corundum (alumina), point defect Re_Al / r²SCAN with HSE06 band edges / zero phonon line (hole capture at charge 0): 4.80 eV / relaxation energy (hole capture at charge 0): 1.09 eV / mean phonon energy (hole capture at charge 0): 94 meV / lower bound on the Huang Rhys factor (hole capture at charge 0): 11.5 / classical barrier to nonradiative capture (hole capture at charge 0): 3.18 eV / emission width at 300 K (hole capture at charge 0): 0.77 eV
rutile magnesium fluoride in P42/mnm, No. 136, point defect Li_Mg / HSE06 (remark: not checked against measurements) / zero phonon line (electron capture at charge 0): 8.55 eV / relaxation energy (electron capture at charge 0): 1.73 eV / mean phonon energy (electron capture at charge 0): 54 meV / lower bound on the Huang Rhys factor (electron capture at charge 0): 32.1 / classical barrier to nonradiative capture (electron capture at charge 0): 6.74 eV / emission peak if radiative (electron capture at charge 0): 6.82 eV
rutile GeO2 in P42/mnm, Ti on Ge's site / DD-RSH-CAM (remark: this method missed its lab check on levels) / zero phonon line (hole capture at charge -1): 4.28 eV / relaxation energy (hole capture at charge -1): 0.98 eV / mean phonon energy (hole capture at charge -1): 90 meV / lower bound on the Huang Rhys factor (hole capture at charge -1): 10.8 / classical barrier to nonradiative capture (hole capture at charge -1): 2.78 eV / emission peak if radiative (hole capture at charge -1): 3.30 eV
3R-molybdenum disulfide in R3m, No. 160, point defect Cr_i / r²SCAN+rVV10 with HSE06 band edges (remark: a lower state may be missing; a charge may not be stable) / zero phonon line (electron capture at charge +2): 1.19 eV / relaxation energy (electron capture at charge +2): 0.04 eV / emission width at 300 K (electron capture at charge +2): 0.11 eV
ScAl7N8 in Cm, No. 8, point defect Cl_i, chemically ordered alloy / DD-RSH-CAM (remark: a lower state may be missing; not converged with the cell's size; this method missed its lab check on levels) / zero phonon line (hole capture at charge -1): 3.48 eV / relaxation energy (hole capture at charge -1): 1.12 eV / mean phonon energy (hole capture at charge -1): 71 meV / lower bound on the Huang Rhys factor (hole capture at charge -1): 15.7 / classical barrier to nonradiative capture (hole capture at charge -1): 1.25 eV / emission peak if radiative (hole capture at charge -1): 2.36 eV
3C-SiC in F-43m, Bi on C's site / r²SCAN with HSE06 band edges (remark: this method missed its lab check on levels) / zero phonon line (electron capture at charge +2): 1.89 eV / relaxation energy (electron capture at charge +2): 0.30 eV / mean phonon energy (electron capture at charge +2): 84 meV / lower bound on the Huang Rhys factor (electron capture at charge +2): 3.5 / classical barrier to nonradiative capture (electron capture at charge +2): 2.12 eV / emission width at 300 K (electron capture at charge +2): 0.39 eV
h-BN in P63/mmc, As on N's site / HSE06 / zero phonon line (electron capture at charge +1): 4.91 eV / relaxation energy (electron capture at charge +1): 0.56 eV / mean phonon energy (electron capture at charge +1): 105 meV / classical barrier to nonradiative capture (electron capture at charge +1): 8.47 eV / emission peak if radiative (electron capture at charge +1): 4.35 eV / emission width at 300 K (electron capture at charge +1): 0.58 eV
sphalerite zinc telluride, point defect As_Zn / r²SCAN+rVV10 with HSE06 band edges (remark: a charge may not be stable) / zero phonon line (hole capture at charge 0): 1.23 eV / relaxation energy (hole capture at charge 0): 0.66 eV / mean phonon energy (hole capture at charge 0): 10 meV / lower bound on the Huang Rhys factor (hole capture at charge 0): 69.6 / classical barrier to nonradiative capture (hole capture at charge 0): 0.12 eV / emission width at 300 K (hole capture at charge 0): 0.44 eV
alpha-Si3N4 in P31c, interstitial C / DD-RSH-CAM (remark: a lower state may be missing; this method missed its lab check on levels) / zero phonon line (hole capture at charge -1): 3.67 eV / relaxation energy (hole capture at charge -1): 1.32 eV / emission peak if radiative (hole capture at charge -1): 2.35 eV / emission width at 300 K (hole capture at charge -1): 0.92 eV
zinc-blende AlAs in F-43m, interstitial Mo / HSE06 (remark: a lower state may be missing; this method missed its lab check on levels) / zero phonon line (electron capture at charge +1): 1.06 eV / relaxation energy (electron capture at charge +1): 0.19 eV / mean phonon energy (electron capture at charge +1): 39 meV / lower bound on the Huang Rhys factor (electron capture at charge +1): 4.8 / classical barrier to nonradiative capture (electron capture at charge +1): 1.03 eV / emission peak if radiative (electron capture at charge +1): 0.87 eV
alpha-germanium, point defect Pt_Ge / DD-RSH-CAM (remark: an unsure finite-size correction; this method missed its lab check on levels) / zero phonon line (hole capture at charge -1): 0.48 eV
As1 Ga1, bromine-on-arsenic substitution / DD-RSH-CAM (remark: not converged with the cell's size; a charge may not be stable) / zero phonon line (hole capture at charge +1): 1.31 eV / relaxation energy (hole capture at charge +1): 0.12 eV / emission peak if radiative (hole capture at charge +1): 1.19 eV / emission width at 300 K (hole capture at charge +1): 0.19 eV
InAl7N8 in Cm, No. 8, point defect Mo_In, chemically ordered alloy / HSE06 / zero phonon line (electron capture at charge +2): 2.89 eV / relaxation energy (electron capture at charge +2): 0.80 eV / mean phonon energy (electron capture at charge +2): 98 meV / lower bound on the Huang Rhys factor (electron capture at charge +2): 8.2 / classical barrier to nonradiative capture (electron capture at charge +2): 1.37 eV / emission peak if radiative (electron capture at charge +2): 2.09 eV
cubic diamond (carbon), point defect Ba_C / HSE06 (remark: not converged with the cell's size) / zero phonon line (electron capture at charge +1): 3.59 eV / relaxation energy (electron capture at charge +1): 0.30 eV / mean phonon energy (electron capture at charge +1): 78 meV / lower bound on the Huang Rhys factor (electron capture at charge +1): 3.8 / classical barrier to nonradiative capture (electron capture at charge +1): 8.96 eV / emission peak if radiative (electron capture at charge +1): 3.29 eV
alpha-quartz silica in P3221, No. 154, point defect H_i / r²SCAN with HSE06 band edges / zero phonon line (hole capture at charge -1): 4.80 eV / relaxation energy (hole capture at charge -1): 2.39 eV / mean phonon energy (hole capture at charge -1): 80 meV / lower bound on the Huang Rhys factor (hole capture at charge -1): 29.8 / classical barrier to nonradiative capture (hole capture at charge -1): 0.60 eV / emission width at 300 K (hole capture at charge -1): 1.08 eV
2H-aluminum nitride, point defect Mn_Al / DD-RSH-CAM (remark: this method missed its lab check on levels) / zero phonon line (electron capture at charge 0): 4.02 eV / relaxation energy (electron capture at charge 0): 0.91 eV / mean phonon energy (electron capture at charge 0): 89 meV / lower bound on the Huang Rhys factor (electron capture at charge 0): 10.3 / classical barrier to nonradiative capture (electron capture at charge 0): 2.64 eV / emission peak if radiative (electron capture at charge 0): 3.10 eV
ferroelectric orthorhombic hafnium oxide, point defect C_O, at the 4a Wyckoff position with 4 Hf + 3 O neighbours, average distance 2.33 Å / r²SCAN with HSE06 band edges / zero phonon line (hole capture at charge -2): 3.09 eV / relaxation energy (hole capture at charge -2): 0.93 eV / mean phonon energy (hole capture at charge -2): 52 meV / lower bound on the Huang Rhys factor (hole capture at charge -2): 17.9 / classical barrier to nonradiative capture (hole capture at charge -2): 1.24 eV / emission width at 300 K (hole capture at charge -2): 0.59 eV
GaAl7N8 in Cm, No. 8, point defect Fe_Al, alloy with ordered site occupancy, 2a crystallographic site with 4 adjacent nitrogen atoms, 1.90 Å away on average / HSE06 (remark: this method missed its lab check on levels) / zero phonon line (hole capture at charge -1): 3.25 eV / relaxation energy (hole capture at charge -1): 0.67 eV / mean phonon energy (hole capture at charge -1): 85 meV / lower bound on the Huang Rhys factor (hole capture at charge -1): 7.9 / classical barrier to nonradiative capture (hole capture at charge -1): 2.47 eV / emission peak if radiative (hole capture at charge -1): 2.58 eV
indium gallium zinc oxide in R3m, No. 160, point defect Cr_Zn / HSE06 (remark: this method missed its lab check on levels) / zero phonon line (hole capture at charge +1): 1.92 eV / relaxation energy (hole capture at charge +1): 1.29 eV / mean phonon energy (hole capture at charge +1): 66 meV / lower bound on the Huang Rhys factor (hole capture at charge +1): 19.6 / classical barrier to nonradiative capture (hole capture at charge +1): 0.08 eV
2H-WSe2 in P63/mmc, Ni on W's site / HSE06 (remark: this method missed its lab check on levels) / zero phonon line (electron capture at charge 0): 0.84 eV / relaxation energy (electron capture at charge 0): 0.06 eV / emission peak if radiative (electron capture at charge 0): 0.77 eV / emission width at 300 K (electron capture at charge 0): 0.13 eV
HfZrO4 in P21, Ce on Zr's site, an ordered alloy / DD-RSH-CAM (remark: not checked against measurements) / zero phonon line (hole capture at charge -1): 4.21 eV / relaxation energy (hole capture at charge -1): 1.18 eV / mean phonon energy (hole capture at charge -1): 75 meV / lower bound on the Huang Rhys factor (hole capture at charge -1): 15.6 / classical barrier to nonradiative capture (hole capture at charge -1): 1.96 eV / emission peak if radiative (hole capture at charge -1): 3.04 eV
ferroelectric orthorhombic zirconia, point defect Pd_i / r²SCAN with HSE06 band edges (remark: a lower state may be missing) / zero phonon line (hole capture at charge 0): 2.82 eV / relaxation energy (hole capture at charge 0): 1.44 eV / mean phonon energy (hole capture at charge 0): 42 meV / lower bound on the Huang Rhys factor (hole capture at charge 0): 34.7 / classical barrier to nonradiative capture (hole capture at charge 0): 0.33 eV / emission width at 300 K (hole capture at charge 0): 0.71 eV
tungstenite (tungsten disulfide) in P63/mmc, No. 194, point defect Rh_W / DD-RSH-CAM / zero phonon line (electron capture at charge 0): 0.89 eV / relaxation energy (electron capture at charge 0): 0.13 eV / mean phonon energy (electron capture at charge 0): 20 meV / lower bound on the Huang Rhys factor (electron capture at charge 0): 6.2 / classical barrier to nonradiative capture (electron capture at charge 0): 1.15 eV / emission peak if radiative (electron capture at charge 0): 0.76 eV
diamond cubic Si in Fd-3m, interstitial Mo / r²SCAN with HSE06 band edges (remark: a lower state may be missing) / zero phonon line (electron capture at charge +1): 0.77 eV / relaxation energy (electron capture at charge +1): 0.08 eV / mean phonon energy (electron capture at charge +1): 38 meV / lower bound on the Huang Rhys factor (electron capture at charge +1): 2.1 / classical barrier to nonradiative capture (electron capture at charge +1): 1.48 eV / emission width at 300 K (electron capture at charge +1): 0.17 eV